Calculated properties

[r2SCAN+rVV10] chalcopyrite CaGeN2(101) with a hexagonal Nb2AlC(0001) overlayer (remark: this method failed a lab check: work of separation): work of separation per unit area = 2.76 J/m²
[r2SCAN+rVV10] cubic Ge(111) with an AlB2-type YSi2(11-20) overlayer (remark: this method failed a lab check: work of separation): work of separation per unit area = 1.44 J/m²
[r2SCAN+rVV10] InSe(0001) (P63/mmc) with an orthorhombic La2TiO5(001) overlayer: work of separation per unit area = 0.211 J/m², shortest film–substrate distance = 3.25 angstrom, interfacial dipole = -0.547 eV
[r2SCAN+rVV10] Im-3m V(100) on Fm-3m TbAs(100): work of separation per unit area = 2.63 J/m², shortest film–substrate distance = 2.72 angstrom, contact potential difference (CPD) = 0.0378 eV
[r2SCAN+rVV10] MoSi2-type TaNi2(001) with a bcc Li(100) overlayer: work of separation per unit area = 2.43 J/m², shortest film–substrate distance = 2.39 angstrom, contact potential difference (CPD) = -2.17 eV
[r2SCAN+rVV10] F-43m GaSb(110) on P213 FeSi(110): work of separation per unit area = 2.14 J/m², shortest film–substrate distance = 2.40 angstrom, interfacial dipole = -1.02 eV
[r2SCAN+rVV10] hexagonal MoSe2(0001) with a trigonal Te(10-10) overlayer: work of separation per unit area = 0.294 J/m², shortest film–substrate distance = 3.49 angstrom, interfacial dipole = -0.0881 eV
[r2SCAN+rVV10] tetragonal CdZnTe2(100) [zincblende (110)] with a tetragonal V3B2(100) overlayer (remark: this method failed a lab check: work of separation): work of separation per unit area = 1.91 J/m²